When Ag4SbAs [P4mm] (-1.5% uniaxial strain along [100]) is calculated with DFT (PBE), the calculated energy band gap is 0.00 eV.
When Pb2Cd3S4Se [Imm2] ((001) in-plane biaxial strain of +1.5%) is calculated with PET-MAD-S 1.6+D3(BJ) (machine-learned potential), the elastic strain energy is 1.086 meV/atom and the mean in-plane normal stress in the tension-positive convention is 0.390 GPa.
We ran DFT (PBEsol) on Bi2RuFeO6 [R3] ((0001) in-plane biaxial strain of -1.5%) and found that its density of states N(E) averaged over approximately EF ± 0.2 eV is 0.672 states/eV per atom, its largest local spin magnetic moment μ_spin is 3.594 Bohr magnetons, its elastic strain energy is 3.903 meV/atom and its mean in-plane normal stress in the tension-positive convention is -3.292 GPa.
When Cd3ZnS4 [P-43m] (-1% biaxial strain in the (001) plane) is calculated with HSE06@PBE, the calculated minimum vertical band gap is 2.312 eV.